Calculated properties

formula & system & functional & remark & log K for binding at 25 °C \\
\hline
aqueous-phase conversion of [Ir(H$_{2}$O)$_{6}$]³⁺ to [Ir(C$_{3}$H$_{2}$O$_{4}$)(H$_{2}$O)$_{4}$]⁺ by uptake of C$_{3}$H$_{2}$O$_{4}$²⁻ and loss of 2 H$_{2}$O & ligand, in any protonation state: malonate & DLPNO-CCSD(T)/CBS//B3LYP-D4 plus ωB97M-V/SMD solvation with no outer waters & the same calculation in ωB97M-V/SMD missed its lab check; the method's mean absolute error on like measurements is 9.5 log units & 30.9 \\
complexation reaction [Y(C$_{6}$H$_{4}$O$_{2}$)(H$_{2}$O)$_{6}$]⁺ + C$_{6}$H$_{4}$O$_{2}$²⁻ → [Y(C$_{6}$H$_{4}$O$_{2}$)$_{2}$(H$_{2}$O)$_{4}$]⁻ + 2 H$_{2}$O in water & ligand, in any protonation state: catecholate & PBE0-D3(BJ)/SMD//B3LYP-D4 with 12 explicit outer waters & the same calculation in ωB97M-V/SMD missed its lab check; the method's mean absolute error on like measurements is 3.3 log units & 7.7 \\